At the HSE06 level, a neutral Ca vacancy in Ca2VO3 (C2/m) (48-atom cell) shows a theoretical largest gap near E_F of 1.906 eV, a theoretical HOMO-LUMO gap of 0.562 eV, a total magnetic moment per cell of 0.000 μ_B and a maximum local spin moment of 2.370 μ_B.
At the HSE03 level, a (11-20) film of Au2InSn (about 8 Å thick (on the ordered crystal's own axes), with Ag for the outermost In) shows a near-Fermi-level density of states (DOS, window half-width ≈ 0.2 eV) of 0.328 states/eV per atom.
At the LDA level, a (11-20)-oriented SnGe3Se3Te surface (R3m, No. 160) (6.1 Å film) shows an ionization energy of 5.2 eV.
At the r2SCAN level, rhombohedral La2CoMnO6 shows an a of 5.519 Å and a c-axis lattice parameter of 13.19 Å.
According to r2SCAN, β-Cr2N has an a of 4.743 Å and a c-axis lattice parameter of 4.376 Å. In experiments on it, a = 4.76, c = 4.438 Å (hexagonal).
At the PET-OMat-S (machine-learned potential) level, Fe6NiPtN2 (Fm-3m, No. 225) shows a G_Hill of 55.11 GPa, an aggregate Young's modulus Y (VRH) of 148.2 GPa, a maximum zone-centre vibrational frequency of the computational cell of 579.4 1/cm, an alloy formation enthalpy from the Pm-3m parent compounds Fe3PtN and Fe3NiN of 3.636 meV/atom, a ν (Hill average) of 0.344 and a longitudinal sound speed in the polycrystalline material of 5.030 km/s.
According to PET-OMat-S (machine-learned potential), RhAu4 (I4/m, No. 87) (remark: without LO-TO splitting) has a maximum zone-center phonon frequency (no LO-TO splitting) of 148 1/cm.
At the PBEsol level, CrCo (Pmma, No. 51) shows a near-Fermi-level density of states (DOS, window half-width ≈ 0.2 eV) of 1.059 states/eV per atom and a mean carrier speed at the Fermi energy of 3.049 10⁵ m/s.